DFT results

| crystal | symmetry | system | method | upper cut-off frequency enclosing 50% of the integrated spectral thermal conductivity κ(ω) [cm-1] | upper cut-off frequency enclosing 90% of the integrated spectral thermal conductivity κ(ω) [cm-1] |
|---|---|---|---|---|---|
| KNaO | P4/nmm | at 300 K | r2SCAN meta-GGA | 104 | 279 |
| CoInTeO₆ | P312 | at 600 K | r2SCAN+U | 86 | 213 |
| Fe₂Ge₃O₈ | C2/m | at 600 K | r2SCAN+U | 71 | 211 |
| Ti₅Si₄ | Pnma | at 600 K | r2SCAN meta-GGA | 93 | 200 |
| CrSnRuO₆ | P4₂nm | at 600 K | r2SCAN+U | 81 | 209 |
| SrCaZnAs2 | Cmc21 | at 300 K | r2SCAN+rVV10 | 49 | 136 |
| Ba₂OI₂ | Ibam | at 600 K | r2SCAN+rVV10 | 32 | 244 |
| orpiment (As2S3) | P21/c | at 600 K | r2SCAN+rVV10 | 47 | 100 |
| BaInAlF₆ | P3m1 | at 300 K | r2SCAN meta-GGA | 66 | 397 |
| K₃Bi₃HfSe₈ | R3̄m | at 300 K | r2SCAN+rVV10 | 33 | 113 |
| MgCdS2 | Cm | at 300 K | r2SCAN meta-GGA | 35 | 120 |
| AgAlSiO₄ | I4̄ | at 300 K | r2SCAN meta-GGA | 67 | 356 |
| BiMnSbO₆ | P3̄1c | at 300 K | r2SCAN+U | 65 | 296 |
| SrTiO3 | P21/m | at 300 K | r2SCAN meta-GGA | 59 | 315 |
| CaPdTe | P6₃/mmc | at 300 K | r2SCAN meta-GGA | 39 | 109 |
| SrMg₂N₂ | P3̄m1 | at 300 K | r2SCAN meta-GGA | 83 | 263 |
| Ca₃CrN₃ | Cmcm | at 300 K | r2SCAN meta-GGA | 75 | 206 |
| BiRuO4 | C2/c | at 300 K | r2SCAN meta-GGA | 54 | 251 |
| K₂Zr(IO₃)₆ | R3̄ | at 600 K | r2SCAN meta-GGA | 39 | 283 |
| BiAsSe | Pnma | at 300 K | r2SCAN+rVV10 | 41 | 170 |
| CuCr₂O₄ | I4₁/amd | at 300 K | r2SCAN+U | 77 | 284 |
| MgAgAs-type ErAuSn | - | at 600 K | r2SCAN meta-GGA | 45 | 114 |
| RbCrV₂O₇ | P2/c | at 600 K | r2SCAN+U | 63 | 371 |
| InGaSb₂ | I4̄2d | at 300 K | r2SCAN+rVV10 | 28 | 73 |
| 8H-BaMnO₃ | P6₃/mmc | at 300 K | r2SCAN+U | 62 | 321 |
| BaCuP₂O₇ | P1̄ | at 600 K | r2SCAN meta-GGA | 57 | 518 |
| triclinic Gd₂Si₂O₇ | - | at 600 K | r2SCAN meta-GGA | 67 | 361 |
| Ca₂VO₃(AsO₄) | Cm | at 300 K | r2SCAN meta-GGA | 61 | 249 |
| indium β-alumina (InAl₁₁O₁₇) | - | at 600 K | r2SCAN meta-GGA | 144 | 391 |
| Co(VO)₂(PO₄)₂ | P2₁/c | at 600 K | r2SCAN+U | 73 | 420 |
| AgPdO(PO₄) | P1̄ | at 300 K | r2SCAN meta-GGA | 63 | 330 |
| Ca₂Pt₃O₈ | R3̄m | at 300 K | r2SCAN meta-GGA | 66 | 162 |